formula & space group & system & theory & electron-phonon coupling constant λ & electrons' mean free path at 300 K [nm] \\
\hline
TaNbMo & Imma & on the lattice of ZrNbMo & r2SCAN & 0.335 & 9.075 \\